Computed values

With DFT-PBEsol, we obtain for Heusler Ni$_{2}$ZrGa (structure optimized with r2SCAN) (remark: the lattice has imaginary phonons at 295 K in one or more functionals) a Fermi velocity averaged over the Fermi surface of 3.57 ×10⁵ m/s.

Calculations on an O atom (bonded to 2 In, 1 Ga and 1 Zn; 2.19 Å from the defect) at interstitial H (charge +1; as a hydroxyl; nearest metals Zn at 2.3 Å, In at 2.4 Å, In at 2.5 Å, Zn at 2.6 Å and In at 3.0 Å) in amorphous In-Ga-Zn oxide (In:Ga:Zn = 5:1:6) with LAK on r2SCAN geometries (remark: such values missed their lab check; a learned potential made the glass) yield an oxygen-17 quadrupolar coupling C_Q of -2.50 MHz.

With rev-vdW-DF2, we obtain for the MoSi$_{2}$(10$\bar{1}$1) surface reaction CH$_{3}$N* → CH$_{3}$* + N* (hexagonal crystal structure, Si-terminated slab) (remark: not checked against measurements) a reaction energy for separately adsorbed reactants and products of 0.17 eV.

Calculations on H-passivated Si$_{0.5}$Ge$_{0.5}$(100)-2×1 (1 H/dimer atom) at an added O coverage of 6.5 atoms nm⁻² (1.23 nm^2 surface supercell) with r2SCAN+rVV10 (remark: a rebuilt layer, which a real surface needn't reach; one random arrangement of the alloy) yield a broken backbonds per supercell of 8.

With LAK + Landauer transport, we obtain for interstitially dissolved hydrogen at the asymmetric 70° boundary between (10 $\bar{6}$ $\bar{4}$ 1) and (8 $\bar{6}$ $\bar{2}$ $\bar{9}$) facing planes in hcp ruthenium (site no. 80 of 112 in order of increasing energy from a machine-learning potential, 0.99 solutes per nm²) (remark: the same calculation in r2SCAN missed its lab check on pure metals' clean boundaries) a solute-induced increase in specific grain boundary resistance of 0.095 fΩ m², an area-normalized resistance of 0.860 fΩ m², a R̄ (incident from (10 $\bar{6}$ $\bar{4}$ 1) grain) of 54.9 %, a R̄ (incident from (8 $\bar{6}$ $\bar{2}$ $\bar{9}$) grain) of 60.3 % and an areal Landauer conductance of 0.6697 ×10¹⁵ S/m².

With PBEsol on HSE06 geometries, we obtain for the F$_\text{O}$-C$_\text{Si}$ associate in low quartz (silica) (charge 0, spin 1/2, about C1 symmetry, nucleus: O with 1 C at 1.34 Å and 1 Si at 1.60 Å, 1.34 Å from the atom with the most spin) an isotropic ¹⁷O hyperfine constant A$_{iso}$ of -38.8 MHz, a ¹⁷O anisotropic hfi parameter (A∥ − a)/2 of -15.4 MHz, a ¹⁷O NQCC of -9.71 MHz and a net unpaired spin inside the atomic Voronoi polyhedron of 0.097 electrons.

With r2SCAN+rVV10, we obtain for H2O adsorbed on a full inhibitor layer of (dimethylamino)trimethylsilane (bound by SiMe3(NMe2) → SiC3H9* + C2H6N*; 1.3 per nm²) on clean (001) surface of C54-type TiSi$_{2}$ (simulation cell cross-section 1.57 nm²) (remark: the slab has a lower form) a supercell dipole moment change due to adsorption, positive when the positive end points to the vacuum of 0.01 e Å, an adsorbate-induced work function shift of -0.01 eV, a zero-point correction to the adsorption energy, ΔE$_{ZPE}$ of 0.07 eV and a harmonic-limit adsorption entropy at 250 °C, 1 bar of -138 J/(mol K).

Calculations on near-interfacial oxygen vacancy in the GeO$_{2}$/Ge(001) system (1.9 Å into the amorphous GeO2 from interface 1, total charge 0, reaction: Ge-Ge + H2 → Ge-H + H-Ge) with DFT-r2SCAN (remark: one path at one site in one model; only H's modes are counted; not checked against measurements) yield a ZPE correction to the forward barrier (H) of -0.037 eV, a ZPE correction to E$_{a}$,fwd with D in place of H of -0.026 eV, a ZPE(transition state) − ZPE(final state) for hydrogen of -0.097 eV, a ZPVE correction to the reverse reaction barrier with D of -0.069 eV, a reaction ZPE change, products minus reactants, with ¹H of 0.060 eV and a reaction-energy shift from zero-point motion for ²H of 0.042 eV.

Calculations on Ag on Si's site next to interstitial H in diamond cubic Si [Fd-3m] (charge +1, spin 1/2, about C1 symmetry, nucleus: Si with 4 Si at 2.35 to 2.36 Å, 3.74 Å from the atom with the most spin) with DFT-HSE06 yield a net unpaired spin inside the atomic Voronoi polyhedron of 0.031 electrons, a site-projected net spin of s character (PAW sphere) of 0.002 electrons, a local p-channel spin population (PAW-sphere projection) of 0.013 electrons and a d-orbital spin population in the atom's PAW sphere of 0.001 electrons.

Calculations on a stack of orthorhombic Hf0.5Zr0.5O2 between W(001) electrodes with 6.0 more O per nm² with DFT-PBEsol (remark: one small model of the interface) yield a number of electrons gained by the electrode per unit interface area from Bader analysis of -7.01 per nm².

With r2SCAN+rVV10//rev-vdW-DF2, we obtain for the surface reaction Si(CH$_{3}$)(OC(CH$_{3}$)(CHC(CH$_{3}$)(O)))(ads) → SiOC(CH$_{3}$)(CHC(CH$_{3}$)(O))(ads) + CH$_{3}$(ads) on Mo(110) (remark: the same calculation in rev-vdW-DF2 missed its lab check) an activation energy (E$_{a}$) relative to the adsorbed reactant state of 1.38 eV.

Calculations on an isolated system of one neutral scandium atom and one neutral antimony atom (lowest potential curve found, separated-atom asymptote set to zero) with scalar-relativistic r2SCAN (remark: not checked against measurements) yield an interatomic potential energy U(r) at r = 1.2 Å of 77.35 eV, an interatomic potential energy U(r) at r = 1.3 Å of 51.84 eV, an interatomic potential energy U(r) at r = 1.4 Å of 34.56 eV, an interatomic potential energy U(r) at r = 1.5 Å of 23.14 eV, an interatomic potential energy U(r) at r = 1.6 Å of 15.51 eV and an interatomic potential energy U(r) at r = 1.8 Å of 5.805 eV.